When CrSi (P2_13, cubic) is calculated with DFT (LDA) (remark: without LO-TO splitting), the highest phonon wavenumber at q = 0 (without LO–TO splitting) is 497 cm⁻¹. We ran DFT-PBEsol on Cd3HgS2Se2 (P3m1, trigonal) and found that its Voigt–Reuss–Hill shear modulus is 15.44 GPa, its isotropic Young's modulus in the Voigt–Reuss–Hill (VRH) scheme is 42.41 GPa, its single-crystal elastic constant C11 is 77.31 GPa, its single-crystal elastic constant C12 is 48.02 GPa, its single-crystal elastic constant C13 is 41.01 GPa and its single-crystal elastic constant C33 is 86.77 GPa. When CoNiCuAl3 (P3m1, trigonal) is calculated with DFT (LDA) (remark: doubtful: it includes the strain energy of another functional's geometry), the formation energy from the elements is -0.52 eV atom⁻¹. When LaGeN2F (Cmcm) (-0.8% uniaxial strain along [100]) is calculated with DFT-PBEsol, the atomic volume is 15.2 Å^3/atom. When CaLaZn (Cm) is calculated with optB88-vdW, the DOS near E_F (about ±0.4 eV) is 0.960 states/eV per atom. We ran DFT (r2SCAN) on In3Al2P4N (Imm2, orthorhombic) and found that its hole effective mass m_h* harmonically averaged over directions is 0.274 m0. When LiAgHgSiSe3Te (P1, triclinic) is calculated with GW (G0W0 from HSE06), the computed minimum vertical band gap is 1.809 eV. When YScB4 (P6/mmm) is calculated with DFT (r2SCAN), the electrical resistivity at 300 K is 11.9 uOhm cm.